* gallium mononitride, nearest-neighbor Ca_Ga–Cd_Ga pair, net spin moment: 1 μB for charge +1, 0 μB for charge 0: HISS (remark: the spin is unsure; may be a broken-symmetry spin state; such values missed their lab check) E_rel (q = +1, from the q = 0 geometry) 0.47 eV, Huang–Rhys factor in charge state +1, starting from the geometry of charge state 0 12, 1D effective phonon energy ħΩ, charge +1, +1/0 CCD 32 meV, E_rel (q = 0, from the q = +1 geometry) 0.63 eV, Huang–Rhys factor in charge state 0, starting from the geometry of charge state +1 14, 1D effective phonon energy ħΩ, charge 0, +1/0 CCD 38 meV
* amorphous In-Ga-Zn-O (In:Ga:Zn = 5:1:6), O atom (bonded to 1 In and 3 Zn; 2.88 Å from the defect) at an O vacancy (charge +2; the missing O was bonded to 2 In and 2 Zn; nearest metals Zn at 2.1 Å, In at 2.2 Å, In at 2.6 Å, Zn at 2.8 Å and Zn at 3.1 Å): DFT (r2SCAN) (remark: such values missed their lab check; a learned potential made the glass) ¹⁷O QCC (C_Q) 3.29 MHz, quadrupolar asymmetry parameter ηQ 0.35
* Ge(111) with a full layer of Br, one on each top Ge atom, etch step (*Ge)2GeBr2 + H2O(g) → (*Ge)GeBr2(OH) + *GeH (H2O breaking the Ge-Ge back bond; once the site has reacted with 1 Br2), 1.25 nm² supercell: r²SCAN+rVV10 (remark: an adsorbed atom starts beneath the surface; includes the strain of a crowded layer; other bonds change too) change in zero-point energy from the separated reactants to the product -0.02 eV
* Si(100)-(2×1) with one OH and one H coadsorbed on each dimer in a non-alternating arrangement along the row, Cl atom (in Cl2S, which has no bond to the surface; bonded to S; one of 2 alike) of reacted SOCl2 (split into Cl2S (with no bond to the surface) and O (on Si)), at a coverage of 0.85/nm²: HSE06 ΔSCF on r²SCAN+rVV10 geometries (remark: its lab check passed, but had no case like this; the surface is metastable, as it has a lower form; other products may be lower; less sure, as electrons probably drifted into a level that the hole pulls down) Cl 2p3/2 binding energy (referenced to the vacuum level of the adsorbate-free surface, calibrated to one measured line) 204.78 eV
* wet-etch step in which aqueous NH₂O⁻ breaks the Ge-Si bond of the SiGe cluster model Ge(OH)₃-SiH₃, plus 3 explicit H2O, etchant conc. 1 M, proceeding associatively: ωB97M-V/SMD//B3LYP-D4 (remark: this method missed its lab check; B3LYP-D4 and ωB97M-V disagree, so the saddle may be misplaced; ωB97M-V's barriers for Ge and SiGe are far above those from measured etch rates) Gibbs energy of activation at 25 °C taken as the largest increase from the reactants or any preceding minimum 99.4 kJ mol⁻¹, log10 of the Eyring rate constant per bond (s⁻¹) at 25 °C and 1 M etchant -4.6, log10 of the bimolecular Eyring rate constant per bond (L mol⁻¹ s⁻¹, 25 °C, dilute limit) -2.4
* Ga on Si's site near the interface of amorphous SiO2 on amorphous InGaZnO4, 1.8 Å into the amorphous SiO2 from interface 2, at a site bonded to 4 O: hybrid DFT (HSE06) (remark: one site in one model; involves a charge at which the stack's own anions bond to each other; not converged with the cell's size; this method missed its lab check) +1/-1 CTL referenced to the VBM of amorphous InGaZnO₄ 0.88 eV, E_CBM(a-InGaZnO₄) − ε(+1/-1) 1.75 eV, +1/-1 CTL referenced to the VBM of amorphous SiO₂ 1.92 eV, E_CBM(a-SiO₂) − ε(+1/-1) 5.55 eV
* wurtzite AlN (space group P63mc), Zn on Al's site next to a vacancy of N, net spin 0 μB at charge +2 and 1 μB at charge +1: r²SCAN + one-dimensional multiphonon theory with HSE06 coupling (remark: such values missed their lab check badly, and real capture can be far faster) hole capture cross-section σp at room temperature via direct multiphonon emission, defect charge q = +1 before capture 8.9e-19 cm²
* second transition state in the aqueous cleavage of the B-O bond of B(OH)2-OSi(OH)3 (a cluster model of borosilicate glass) by HF, no further explicit waters, etchant at 1 mol/L, associative path; at this point: H transfer: ωB97M-V/SMD//B3LYP-D4 B-O Wiberg bond order (bond to the leaving group) 0.68, net atomic charge of the boron centre from intrinsic atomic orbitals 0.95 e, leaving-oxygen IAO charge -0.93 e
* amorphous HfO₂ with 15.1 HCl nm⁻² adsorbed on the clean surface, reaction HCl(g) → HCl(surface, split or whole), 1.20 nm² supercell: RPBE//r²SCAN+rVV10 (remark: not checked against measurements; a rebuilt layer, which a real surface needn't reach; one patch of a glass that a learned potential made) incremental reaction energy, averaged from 10.0 per nm² up to this coverage -0.22 eV
* thermal ALD of MoSi2 on Si-terminated hexagonal MoSi2(10-11) from MoH2Cp2, then Si2H6, doses: 10 Pa for 2 s then 100 Pa for 10 s, with 5 s purges: a mean-field microkinetic model on r²SCAN+rVV10//rev-vdW-DF2 (worse than guessing on published processes) (remark: this model missed its lab check; growth from the precursor alone may be false; the model has no sink for the precursor's carbon, so any that stays limits growth; saturation is unsure, as dense layers rebuild the surface; no growth of MoSi2, with solid SiC favoured; that may be false, as this functional puts deposition too far uphill) net areal density of Mo atoms added per cycle at 200 °C 0.00 atoms/nm², net areal density of Si atoms added per cycle at 200 °C 0.00 atoms/nm², net areal density of Mo atoms added per cycle at 300 °C 0.00 atoms/nm², net areal density of Si atoms added per cycle at 300 °C 0.00 atoms/nm²
* CuZn (space group Pm-3m), in tension along [111], other stresses relaxed: DFT (r2SCAN) σ_true at 1% tensile strain 2.47 GPa, σ_true at 2.5% tensile strain 5.53 GPa
* gaseous NiCl2(OMe2), name: dichloro(dimethyl ether)nickel: CCSD(T)//ωB97X-D3(BJ) (remark: not checked against measurements) vertical IP 10.27 eV, vertical electron affinity EA_v 2.07 eV, adiabatic electron affinity for forming the anion as weakly bound fragments 2.32 eV, VDE of the anionic complex of weakly interacting fragments 3.43 eV
* Ta interstitial in a-Mo₂C, optimized from starting points in the largest free-volume pockets, avg. over sites: RPBE on r²SCAN geometries (remark: not checked against measurements; a learned potential made the glass) solution energy relative to bulk Ta 0.83 eV
* gaseous SnCl3(NHtBu), name: (tert-butylamido)trichlorotin: G0W0@ωB97X-D3(BJ)//ωB97X-D3(BJ) (remark: not checked against measurements) electron binding energy of occupied level 14, numbered downward from the highest with degenerate levels taken together 19.0 eV, electron binding energy of occupied level 15, numbered downward from the highest with degenerate levels taken together 22.8 eV, electron binding energy of occupied level 16, numbered downward from the highest with degenerate levels taken together 24.6 eV, electron binding energy of occupied level 17, numbered downward from the highest with degenerate levels taken together 24.9 eV, electron binding energy of occupied level 18, numbered downward from the highest with degenerate levels taken together 25.6 eV, electron binding energy of occupied level 19, numbered downward from the highest with degenerate levels taken together 27.9 eV
* InP (F-43m) with N replacing 3.12% of the P atoms (6.1×10²⁰ cm⁻³), neutral dopants in a periodic supercell, lattice constants fixed at the undoped r2SCAN+rVV10 values, without SOC: TASK on r²SCAN geometries (remark: not checked against measurements) ΔEC on doping, lowest sublevel of the split edge -0.523 eV, unfolding weight of the lowest-energy CBM sublevel 61 %, shift of the second-lowest split CBM level upon doping 0.351 eV, spectral weight of the first excited sublevel of the split conduction band minimum (CBM) 32 %
* α-AlF3(01-12) at its fivefold site, reaction Al(CF3COO)2* + F* → Al vacancy + AlF(CF3COO)2(g) at a top Al atom (originally bonded to 5 F), 1.92 nm² cell: RPBE//r²SCAN+rVV10 (remark: not checked against measurements; a state may be metastable) energy change on desorption of the etch product 2.45 eV
* amorphous oxide of In and Ga in the atomic ratio 1:5, O atom (bonded to 3 Ga at 1.85 to 1.87 Å), pristine, quenched model 5: DFT (r2SCAN) (remark: such values missed their lab check; a learned potential made the glass) ¹⁷O QCC (C_Q) 5.98 MHz, quadrupolar asymmetry parameter ηQ 0.47
* adsorbed H atom on the mixed Al–Rh termination of RhAl(110) in the presence of preadsorbed Cl (6.9 atoms nm⁻²), supercell area of 1.01 nm²: optB88-vdW//rev-vdW-DF2 (remark: the same calculation in rev-vdW-DF2 missed its lab check on clean surfaces) energy of formation from H₂(g) -0.25 eV, shift in adsorption energy vs. the clean surface (positive if weaker) 0.19 eV
* bare Co(0001) slab, B atom (in BCl2; bonded to 2 Cl, and to 3 Co of the surface) of the adsorbed product of the step BCl3 → BCl2* + Cl*, at a coverage of 1.19/nm²: r²SCAN ΔSCF on r²SCAN+rVV10 geometries (remark: not checked against measurements; the product may have lower forms) XPS chemical shift of B 1s vs. B bonded to 3 Cl in BCl₃(g) (adsorbate-free surface work function added) -4.74 eV, initial-state B 1s binding energy shift (vs. B bound to 3 Cl in gaseous BCl₃, work function of the adsorbate-free surface added) -1.07 eV, final-state (FS) term of the B 1s CLS (ref. B bound to 3 Cl in BCl₃ gas, adsorbate-free surface WF added) -3.67 eV
* magnesium monoxide, Tc_Mg, charge +1, spin 1, about D4h symmetry, nucleus: O with 6 Mg at 2.07 to 2.12 Å, 4.69 Å from the atom with the most spin, mean of 16 alike: r²SCAN on HSE06 geometries (remark: in a test radical the isotropic part was over 25% off the all-electron value) isotropic part of the ¹⁷O hyperfine tensor -0.29 MHz, ¹⁷O anisotropic hfi parameter (A∥ − a)/2 -0.17 MHz
* adsorbate-free Ir(111) surface, ordered monolayer of the carboxylic acid C7H5F9O2 (R-COOH → RCOO* + ½ H2, R = 1H,1H,2H,2H-perfluorohexyl): r²SCAN+rVV10 on rev-vdW-DF2 geometries (remark: this kind of calculation missed its lab check) optimal packing density among 2.24, 2.62 and 3.14 (lowest energy per molecule) 3.14 molecules/nm²
* O interstitial near the amorphous Al₂O₃/amorphous InGaZnO₄ interface, 3.0 Å into the amorphous InGaZnO4 from interface 2, bonded to 1 In + 1 O + 1 Zn at charge 0, bonded to 1 Al + 2 In + 1 Zn at charge -2, Fermi level at the VBM of amorphous InGaZnO4, against O2 molecules: DFT (r2SCAN) (remark: one site in one model; includes a wider rearrangement of the stack; not converged with the cell's size; its depth differs with its charge; not checked against measurements) E^f (q = -2) 1.99 eV
* amorphous In-Ga-Zn oxide (In:Ga:Zn = 3:2:1), Zn atom (bonded to 4 O; 2.67 Å from the defect) at interstitial H (charge +1; as a hydroxyl; nearest metals In at 2.3 Å, In at 2.5 Å, In at 2.6 Å, Zn at 2.7 Å and In at 2.8 Å): DFT (r2SCAN) (remark: such values missed their lab check; a learned potential made the glass) ⁶⁷Zn NQCC (C_Q) -19.4 MHz, quadrupolar asymmetry parameter ηQ 0.81
* outward H diffusion at the N-terminated (101̄1) surface of ε-TaN, most weakly held atom of an adsorbed H layer, 9.5 atoms per nm² (8 per cell), remainder left on the surface, deeper minimum (2.15–4.3 Å) to shallower minimum (≤ 2.15 Å), both lowest-energy sites, tunneling ignored: rev-vdW-DF2 + harmonic transition-state theory (remark: not checked against measurements) log₁₀(k/s⁻¹) at 200 °C -9.5, log₁₀(k/s⁻¹) at 300 °C -5.5, log₁₀(k/s⁻¹) at 400 °C -2.7
* substitutional F on a top-layer site of the ferromagnetic Ni(100) surface, F displaced from the lattice site after relaxation: rev-vdW-DF2 (remark: this method missed its lab check on pure metals) substitution energy with F referenced to HF(g) − ½ H₂(g) and Ni to ferromagnetic bulk Ni -0.09 eV, seg. energy (ref. like site at depth 5.2 Å, negative favors this site) -3.06 eV
* TaCl₅* → TaCl₄* + Cl* on I-precovered, Al-terminated Al₃Ta(110) (4.3 I/nm²), supercell area of 1.4 nm²: rev-vdW-DF2 (remark: this method missed its lab check on clean surfaces' barriers; the layer rearranges into a higher form than its reference, and a lower one may exist; an adsorbed state may be short-lived) reverse activation barrier from the separately adsorbed products 0.67 eV
* OH-terminated β-Ga₂O₃(010) with 5.8 terminal and 5.8 bridging hydroxyls per nm², O atom (in HO2; bonded to O, and to Ga of the surface; accepting an H bond from O) of the adsorbed product of the step OH* + H2O2 → OOH* + H2O, at a coverage of 0.73/nm²: HSE06 ΔSCF on r²SCAN+rVV10 geometries (remark: its lab check passed, but had no case like this; the product may have lower forms; less sure, as electrons probably drifted into a level that the hole pulls down) O 1s binding energy (referenced to the vacuum level of the adsorbate-free surface, calibrated to one measured line) 537.45 eV, O 1s chemical shift referenced to the substrate's own O 1s line 1.69 eV
* P substituting for Sc at the coincidence interface of Al₃Sc(111) with Si-terminated 3C-SiC(111), one solute atom per 1.16 nm², with SiC strained 4.1% and 4.1% to fit a 4:13 surface-cell match at 13.9° rotation: RPBE (remark: not checked against measurements; an idealized interface, with no sites tried inside the SiC) lowest segregation energy, referenced to a substitutional site in bulk Al₃Sc (negative values favour segregation) -1.80 eV
* Mo(110) surface with a 1/2 ML (2×1) oxygen overlayer in threefold sites, N atom (bonded to 2 C and Ti, and to Mo of the surface; one of 2 alike) of intact adsorbed Ti(NMe2)4, at a coverage of 0.89/nm²: r²SCAN ΔSCF on r²SCAN+rVV10 geometries (remark: its lab check passed, but had no case like this; at best metastable, as a reacted form is lower) N 1s binding energy (referenced to the Fermi level, calibrated to one measured line) 397.81 eV
* amorphous In-Ga-Zn oxide (In:Ga:Zn = 2:3:1), Zn atom (neighbours O at 1.92, 1.95, 2.15 and 2.44 Å; H at 1.65 Å; nearest metal In at 3.03 Å; 1.65 Å from the defect) at interstitial H (charge -1; as H on metal; nearest metals Zn at 1.6 Å, Ga at 1.7 Å, Ga at 3.2 Å, Ga at 3.5 Å and Zn at 3.6 Å): DFT (r2SCAN) (remark: not checked against measurements; a learned potential made the glass; usually not the lowest form at this charge; without the cell's charged background, about 0.2 eV higher per unit of positive charge; with the core hole its sign may differ) initial-state Zn 1s binding energy relative to the average for zinc in the defect-free film 0.07 eV, initial-state Zn 1s core-level shift (CLS) from the same atom's binding energy in the pristine structure -0.14 eV
* amorphous oxide of Ga and Zn in the atomic ratio 2:1, O atom (bonded to 2 Ga and 1 Zn at 1.81 to 2.03 Å), pristine, quenched model 4: HSE06 on r²SCAN geometries (remark: such values missed their lab check; a learned potential made the glass) ¹⁷O QCC (C_Q) 5.05 MHz
* Zn2SnO4 (space group P4122), Ir on Zn's site, on the 4a site with 6 O neighbours at a mean 2.13 Å, with the pure elements as reservoirs: r²SCAN with HSE06 band edges (remark: not checked against measurements) defect formation energy at mid-gap 1.81 eV, ground-state defect charge for EF − EV = Eg/2 1 e